DFT results

1. CH3CH* → CH3* + CH* on TiSi2(021) (C49, Si-term., a < c < b): harmonic transition-state theory on RPBE//rev-vdW-DF2 log10(k_f/s⁻¹) at 200 °C -4.9, log10(k_f/s⁻¹) at 300 °C -1.7, log10(k_f/s⁻¹) at 400 °C 0.6, log10 of the site-normalized backward rate constant in s⁻¹ at unit coverages, 300 °C -8.6